DFT results

Compound  Space group  System  Theory  Remark  Result
monoclinic GaIn3As3Sb  No. 6  +1.5% uniaxial strain along [001]  PET-OMat-S (machine-learned potential)  -  strain-induced change in total energy 1.386 meV/atom; σ_uniaxial (tensile > 0) 1.001 GPa
AlN  Fm-3m  +0.5% biaxial strain in the (001) plane  WC  -  strain-induced change in total energy 0.520 meV/atom; mean biaxial stress (tension positive) 2.402 GPa
rhombohedral ZnMg3O4  No. 166  -1.5% uniaxial strain along [0001], other dimensions held  r2SCAN  -  strain-induced change in total energy 2.564 meV/atom; σ_uniaxial (tensile > 0) -5.628 GPa
monoclinic AlScN2  No. 12  +2% uniaxial strain along [100], other dimensions held  PET-OMAD-S (machine-learned potential)  -  strain-induced change in total energy 5.683 meV/atom; σ_uniaxial (tensile > 0) 9.219 GPa
monoclinic Mg2Ca2Sr2AsP3  No. 8  +0.75% shear strain between [001] and [010]  BEEF-vdW  -  strain-induced change in total energy 0.160 meV/atom; shearing stress (τ) 0.266 GPa
orthorhombic silicon disulfide  -  -1% uniaxial strain along [100]  PET-OMat-S+D3(BJ) (machine-learned potential)  -  strain-induced change in total energy 0.203 meV/atom; σ_uniaxial (tensile > 0) -0.229 GPa
rhombohedral Zn2Pb3Se5  No. 160  -1% biaxial strain in the (0001) plane  rVV10  -  strain-induced change in total energy 1.269 meV/atom; mean biaxial stress (tension positive) -0.721 GPa
trigonal Al2NP  No. 156  +0.8% biaxial strain in the (11-20) plane  GAM  -  strain-induced change in total energy 1.290 meV/atom; mean biaxial stress (tension positive) 1.806 GPa
Cd2SnSiP4  I-4  -2.4% biaxial strain in the (110) plane  r2SCAN  -  strain-induced change in total energy 11.60 meV/atom; mean biaxial stress (tension positive) -3.346 GPa
tetragonal In2Ba3O6  No. 139  -1% biaxial strain in the (110) plane  BEEF-vdW  -  strain-induced change in total energy 2.258 meV/atom; mean biaxial stress (tension positive) -1.830 GPa
tetragonal AuRbC2  No. 123  -4.5% uniaxial strain along [001]  PBEsol  -  strain-induced change in total energy 77.50 meV/atom; σ_uniaxial (tensile > 0) -23.27 GPa
In4AlN5  R3m  -4.5% uniaxial strain along [1-100], other dimensions held  PET-OMat-S (machine-learned potential)  -  strain-induced change in total energy 21.55 meV/atom; σ_uniaxial (tensile > 0) -10.44 GPa
triclinic CdRbSbBr3Cl3  No. 1  +1.6% uniaxial strain along [100], other dimensions held  PET-OMat-S+D3(BJ) (machine-learned potential)  doubtful: it relaxed to a cell whose proportions differ from the given one's by over 8%  strain-induced change in total energy 0.639 meV/atom; σ_uniaxial (tensile > 0) 0.369 GPa
rhombohedral Ga4InPAs4  No. 160  -0.75% biaxial strain in the (0001) plane  GFN1-xTB (tight binding)  -  strain-induced change in total energy 1.020 meV/atom; mean biaxial stress (tension positive) -0.917 GPa
Cd3Hg2Se5  I-4m2  +2% uniaxial strain along [100]  MS1  -  strain-induced change in total energy 1.236 meV/atom; σ_uniaxial (tensile > 0) 0.882 GPa
trigonal Ga5InAs3Sb3  No. 156  +1.6% biaxial strain in the (0001) plane  PET-MAD-S 1.6 (machine-learned potential)  -  strain-induced change in total energy 5.100 meV/atom; mean biaxial stress (tension positive) 1.859 GPa